polar orthorhombic (Pca21) ZrO2 with Ga on 6.25% of the cation sites and compensating vacancies on 1.56% of the O sites, film orientation (001), biaxial strain +2%, alloy model: one Zr30Ga2O63 SQS, domain state: single, tensor axes: 1 = long axis, 3 = P direction from the fluorite reference / DFT (r2SCAN) (remark: not checked against measurements; the polar phase is strongly distorted) / elastic constant C44: 67 GPa / elastic constant C55: 27 GPa / elastic constant C66: 67 GPa
alpha-silicon nitride, Al interstitial defect / r²SCAN with HSE06 band edges (remark: a lower state may be missing; the guest may have taken a host atom's site; the host's gap may be too narrow) / transition level above valence band (+2/+1): 2.40 eV / transition level below conduction band (+2/+1): 3.73 eV / transition level above valence band (+1/0): 3.38 eV / transition level below conduction band (+1/0): 2.75 eV / transition level above valence band (0/-1): 4.11 eV / transition level below conduction band (0/-1): 2.02 eV
bare Ru(0001), MoCl5 adsorbed on a full inhibitor layer of bis(dimethylamino)dimethylsilane (bound by SiMe2(NMe2)2 → SiC6H17N2* + ½ H2; 1.9 per nm²), 1.57 nm² cell / r²SCAN+rVV10 (remark: not checked against measurements; the adsorbed precursor is ionized, so this holds only at about one per cell) / molecular adsorption energy (negative if bound): -2.35 eV
C grain-boundary diffusion in fcc Ag along the Σ5 (310)[001] symmetric tilt boundary / DFT (r2SCAN) (remark: this method missed its lab check) / migration barrier of the interstitial C (along [001]): 0.47 eV / migration barrier of the interstitial C (along [1-30]): 0.79 eV
dissociation of adsorbed Ru(C2H5)Cl(CO)3 into Ru(C2H4)Cl(CO)3* and H* on Al-terminated RuAl(100) / RPBE//rev-vdW-DF2 (remark: this method puts whole depositions too far uphill) / reaction energy (each species adsorbed separately): 0.58 eV
CoCp2 adsorbed on α-quartz SiO2(0001) with 9.7 geminal silanols per nm², intact molecule, surface coverage 0.70 nm^-2 / HSE06-D3//r²SCAN+rVV10 (remark: the same calculation in r2SCAN+rVV10 missed its lab check) / adsorption energy (negative if bound): -0.47 eV
the reaction 2 Ru(C6H6)(chd)(g) + 6 SiH3Cl(g) → Ru2Si3(s) + 2 C6H6(g) + 3 SiCl2(g) + 6 C2H2(g) + 11 H2(g), chd: 1,3-cyclohexadiene / optB88-vdW//rev-vdW-DF2 (remark: this method missed its lab check, putting depositions too far uphill) / electronic reaction energy: 12.52 eV / reaction free energy with each gas at 1 bar (200 °C): 1.80 eV / reaction free energy with each gas at 1 bar (300 °C): -0.14 eV / reaction free energy with each gas at 1 bar (400 °C): -2.10 eV
vacuum-separated HfO2 (001) slab containing 2 cation planes and constructed from the non-centrosymmetric orthorhombic structure (space group Pca2_1), c as the polar axis, uptake of 2 H2O per surface plus transfer of 1 H⁺ from the positive to the negative surface, cell area 26 Å² / one-shot HSE06 on r²SCAN+rVV10 orbitals and geometries (remark: not checked against measurements; sensitive to the arrangement of H; the k-mesh can miss a band edge) / electron affinity (from the bulk band edge, polarization's positive face): 0.51 eV / electron affinity (from the bulk band edge, polarization's negative face): 0.66 eV